First-principles data

Mg2CoAl3 (P63/mmc), neutral Mg-on-Co antisite, 36-atom cell, from the pure elements | DFT-HSE06 (remark: doubtful: it includes the strain energy of another functional's geometry) | energy of formation: 0.81 eV